First-principles data

When MgTi2O5 in Cmcm is calculated with DFT-r2SCAN, the Mg-projected mean phonon frequency is 298 cm^-1, the Ti-projected mean phonon frequency is 358 cm^-1 and the O-projected mean phonon frequency is 439 cm^-1. When rhombohedral NbO₁₂P₃Zr in R3c is calculated with DFT-r2SCAN, the Zr-projected mean phonon frequency is 239 cm^-1, the Nb-projected mean phonon frequency is 268 cm^-1, the P-projected mean phonon frequency is 652 cm^-1 and the O-projected mean phonon frequency is 503 cm^-1. We ran DFT-r2SCAN on Na2Si2O5 in P21/c and found that its Na-projected mean phonon frequency is 195 cm^-1, its Si-projected mean phonon frequency is 596 cm^-1 and its O-projected mean phonon frequency is 509 cm^-1. We ran r2SCAN+rVV10 on anti-CdCl2-type CY₂ and found that its Y-projected mean phonon frequency is 153 cm^-1 and its C-projected mean phonon frequency is 394 cm^-1.